{"formula": "Mg3Hf2TiN6", "case": "(100) film, about 13 Å thick (on the ordered crystal's own axes), with Zn for the outermost Mg", "xc": "PBEsol", "ionization potential [eV]": 4.25}
{"formula": "KGeO6I", "sg": "P312", "case": "(11-20) surface, 7.6 Å film", "xc": "r2SCAN", "ionization potential [eV]": 6.92}
{"formula": "CaBa₂S₃(100) surface", "sg": "Immm, #71", "case": "4.3 Å film", "xc": "N12-SX", "ionization potential [eV]": 4.54}
{"formula": "NiMn₂O₈", "sg": "P3̄, #147", "case": "sheet, 2 layers", "xc": "rVV10", "ionization potential [eV]": 7.81}
{"formula": "PbBaCl₄(101) surface", "sg": "P4/mmm, #123", "case": "16.3 Å film", "xc": "optB88-vdW", "ionization potential [eV]": 6.93}
{"formula": "Si₃Ge₂Sn(100) surface", "sg": "I4̄m2, #119", "case": "6.0 Å film, hydrogen-capped", "xc": "r2SCAN", "ionization potential [eV]": 4.57}
{"formula": "UPO4Cl", "sg": "Cmcm", "case": "(001) surface, 3.5 Å film", "xc": "PBEsol+U", "ionization potential [eV]": 6.44}
{"formula": "Hf5SSe9", "sg": "Cm", "case": "sheet, 1 layer", "xc": "HSEsol", "ionization potential [eV]": 6.21}